Q: What does DFT-r2SCAN give for Ca diffusing by the vacancy mechanism in rhodium silicide (space group Pnma) (Si-site species + V_Si pair, cell setting with b < a < c)?
A: The Bader charge on Ca at the saddle point is 1.24 e, the magnetic moment of Ca at the transition state is 0 μ_B, the transition-state relaxation volume is 10.9 Å3, the minimum Ca-Rh distance at the transition state is 2.59 angstrom and the minimum Ca-Si distance at the transition state is 2.81 angstrom.

Q: What does DFT-r2SCAN give for cleavage along a (100) plane doped with Ca at Mo sites in molybdenum (space group Im-3m) (1 Ca per 4 primitive in-plane unit cells (planar density 2.52 × 10¹⁴ cm⁻²), electrically neutral cell, fracture plane between layers 1.58 Å apart, Ca inside the crystal before fracture) (remark: r2SCAN probably overstates the clean faces' magnetism)?
A: The Bader charge on Ca is 1.02 e, the shortest Ca-Mo interatomic distance is 2.803 angstrom and the expansion perpendicular to the sheet is 0.11 angstrom.

Task: estimate the DFT-r2SCAN result for Ca diffusing by the vacancy mechanism in tantalum diboride (space group P6/mmm) (substituting for Ta, as a complex with a vacant Ta site).
Answer: Bader charge on Ca at the saddle point 1.16 e, magnetic moment of Ca at the transition state 0 μ_B, transition-state relaxation volume 8.7 Å3, minimum Ca-B distance at the transition state 2.45 angstrom and minimum Ca-Ta distance at the transition state 3.07 angstrom

Task: estimate the DFT-r2SCAN result for an extra Ca atom in amorphous Ta3N5 (charge +2, mean over cells) (remark: a learned potential made the glass).
Answer: Bader charge on the calcium (Ca) atom at the migration transition state 1.46 e, M_tot at the migration TS 0.0 μ_B, nearest-neighbor distance of Ca at the transition state of migration 2.17 angstrom and strain energy of the amorphous host at the migration saddle point 4.14 eV